First-principles data

* V$_{2}$LiF$_{6}$ (space group #149): r²SCAN+U total magnetic moment per atom 0.56 Bohr magnetons per atom
* Ni$_{3}$Na$_{7}$O$_{10}$ (space group #12): r²SCAN+U mean atomic volume 10.2 Å3/atom